First-principles data

Crystal	Space group	Case	Method	Remark	Defect formation energy [eV]
monoclinic CuSe2Y	P21/c	neutral Cu-site vacancy, pure-element reservoirs, 32-atom supercell	DFT (PBEsol)	-	0.4
Pt2NiAgCu8	P2/m	neutral C interstitial, 24-atom cell, from the pure elements	hybrid DFT (HSE06)	doubtful: it includes the strain energy of another functional's geometry	1.5